At the revPBE+D3(BJ) level, rock-salt LaAs (-0.5% uniaxial strain along [111]) (remark: doubtful) shows a density of states within about 0.2 eV of the Fermi level of 0.115 states/eV per atom.

At the rVV10 level, cubic Laves phase MgCu2 shows a density of states within about 0.2 eV of the Fermi level of 0.411 states/eV per atom.

At the r2SCAN level, ZrTa4C5 (R-3m, no. 166) shows a density of states within about 0.2 eV of the Fermi level of 0.269 states/eV per atom.

At the AM05 level, Ag6ZnSn (Pmm2, no. 25) (+2.4% biaxial strain in the (100) plane, other dimensions held) shows a density of states within about 0.2 eV of the Fermi level of 0.331 states/eV per atom.

At the LDA level, ZrAu2 (I4/mmm, no. 139) shows a density of states within about 0.2 eV of the Fermi level of 0.552 states/eV per atom and a mean Fermi velocity of 2.517 10⁵ m/s.

According to LDA (VWN), AuAgSn (R3m, no. 160) has a density of states within about 0.2 eV of the Fermi level of 0.363 states/eV per atom.

At the TPSS level, SnGe5 (P3m1, no. 156) shows a density of states within about 0.2 eV of the Fermi level of 0.056 states/eV per atom.

According to PBEsol, ScRe2SiC (Cmcm, no. 63) (on the lattice of YRe2SiC) has a density of states within about 0.2 eV of the Fermi level of 0.476 states/eV per atom.

According to PBEsol, RuIrCo2 (P4/mmm) has a density of states within about 0.2 eV of the Fermi level of 1.267 states/eV per atom, a mean Fermi velocity of 3.993 10⁵ m/s, a spin polarisation near the Fermi level of 0.05 %, a largest spin moment on one atom of 0.760 μB, a Drude plasma energy (mean over directions) of 7.569 eV and a Drude plasma energy (in the basal plane) of 7.601 eV.

According to PBE, MoN (P6_3/mmc, no. 194) (+3% biaxial strain in the (0001) plane, other dimensions held) has a density of states within about 0.2 eV of the Fermi level of 0.440 states/eV per atom, an energy relative to the unstrained cell of 40.93 meV/atom and a mean in-plane stress, positive in tension of 20.58 GPa.

According to r2SCAN, SnCu (P4/mmm, no. 123) (remark: doubtful: it relaxed to a cell whose proportions differ from the given one's by over 8%) has a density of states within about 0.2 eV of the Fermi level of 0.362 states/eV per atom and a mean Fermi velocity of 12.89 10⁵ m/s.

At the PBEsol level, La2CoCuSb4 (P-4m2) (+0.75% biaxial strain in the (001) plane) shows a density of states within about 0.2 eV of the Fermi level of 0.695 states/eV per atom, a spin polarisation near the Fermi level of -29.63 %, an energy relative to the unstrained cell of 1.156 meV/atom and a mean in-plane stress, positive in tension of 1.028 GPa.

At the LDA level, FeCoPtNi (Pmmm, no. 47) shows a density of states within about 0.2 eV of the Fermi level of 0.802 states/eV per atom, a mean Fermi velocity of 3.369 10⁵ m/s, a spin polarisation near the Fermi level of -30.61 % and a largest spin moment on one atom of 2.747 μB.

According to r2SCAN, Ta4RuN5 (P-6m2) has a density of states within about 0.2 eV of the Fermi level of 0.394 states/eV per atom.

At the r2SCAN level, Te (Pm-3m, no. 221) (+3.38% shear strain between [100] and [001]) shows a density of states within about 0.2 eV of the Fermi level of 0.547 states/eV per atom, a mean Fermi velocity of 16.09 10⁵ m/s, an energy relative to the unstrained cell of 0.283 meV/atom and a shear stress of 0.125 GPa.

According to rSCAN, PtAg3 (P2/m) has a density of states within about 0.2 eV of the Fermi level of 0.310 states/eV per atom and a mean Fermi velocity of 8.838 10⁵ m/s.

According to vdW-DF-C09, Al2NiAg (R3m, no. 160) has a density of states within about 0.2 eV of the Fermi level of 0.452 states/eV per atom and a mean Fermi velocity of 5.593 10⁵ m/s.

At the vdW-DF-C09 level, alpha-AuO2F6 (at 4.5 GPa) (remark: doubtful: the average over energy may be far from the value at the Fermi level itself, and can even change the other way) shows a density of states within about 0.2 eV of the Fermi level of 0.774 states/eV per atom.

According to PBE, MoReS4 (P-6m2, no. 187) has a density of states within about 0.2 eV of the Fermi level of 0.574 states/eV per atom.

At the WC level, HfWCSi (R3m, no. 160) (-1.6% biaxial strain in the (0001) plane) shows a density of states within about 0.2 eV of the Fermi level of 0.433 states/eV per atom and a mean Fermi velocity of 3.745 10⁵ m/s.

According to PBE, Ce2CoAgIn (Pmc2_1, no. 26) (+2% biaxial strain in the (100) plane) has a density of states within about 0.2 eV of the Fermi level of 1.906 states/eV per atom, a spin polarisation near the Fermi level of 19.41 %, a largest spin moment on one atom of 0.215 μB, an energy relative to the unstrained cell of 4.109 meV/atom and a mean in-plane stress, positive in tension of 1.512 GPa.

At the PBEsol level, Sr2HfRuO6 (P4/mmm) shows a density of states within about 0.2 eV of the Fermi level of 0.270 states/eV per atom, a spin polarisation near the Fermi level of -49.07 % and a largest spin moment on one atom of 1.374 μB.

According to r2SCAN, Hf2ZrRuN4 (Pmmm, no. 47) (+1.6% biaxial strain in the (001) plane) has a density of states within about 0.2 eV of the Fermi level of 0.335 states/eV per atom, an energy relative to the unstrained cell of 8.817 meV/atom and a mean in-plane stress, positive in tension of 7.919 GPa.

According to PBE, TiAl3-type NbGa3 has a density of states within about 0.2 eV of the Fermi level of 0.163 states/eV per atom.

According to BLYP, NbN (P63mc) has a density of states within about 0.2 eV of the Fermi level of 0.308 states/eV per atom and a mean Fermi velocity of 3.226 10⁵ m/s.

At the PBE level, PtNi3GeSi3 (Pm, no. 6) shows a density of states within about 0.2 eV of the Fermi level of 0.306 states/eV per atom.

At the revPBE+D3(BJ) level, delafossite AuAlO2 (R-3m, no. 166) (remark: doubtful) shows a density of states within about 0.2 eV of the Fermi level of 0.039 states/eV per atom.

According to LDA, AuTe2Cl (Cmcm, no. 63) (at 1.5 GPa) (remark: doubtful) has a density of states within about 0.2 eV of the Fermi level of 0.080 states/eV per atom.

At the PBE level, Ru shows a density of states within about 0.2 eV of the Fermi level of 0.814 states/eV per atom and a mean Fermi velocity of 6.848 10⁵ m/s.

At the LDA level, TiSi (Cmmm, no. 65) (-1.5% biaxial strain in the (001) plane) shows a density of states within about 0.2 eV of the Fermi level of 0.520 states/eV per atom.

At the PBE level, TaMoSSe3 (P3m1, no. 156) shows a density of states within about 0.2 eV of the Fermi level of 0.443 states/eV per atom.

At the PBE level, Hf4C3N (R-3m) (-1.2% biaxial strain in the (11-20) plane) shows a density of states within about 0.2 eV of the Fermi level of 0.142 states/eV per atom.